DFT results

* [Cd(C3H4N2)2(H2O)4]²⁺ dissolved in water, octahedral, singlet, ligand bound by 2 ring N, protonated at ring N ×2; ligand, in any protonation state: pyrazole: ωB97M-V/SMD//B3LYP-D4 with no outer waters intrinsic atomic orbital charge on Cd 1.57 e, mean intrinsic atomic orbital charge per pyrazole ligand 0.09 e, mean intrinsic atomic orbital charge per water ligand 0.06 e, intrinsic atomic orbital charge on the most positive H 0.432 e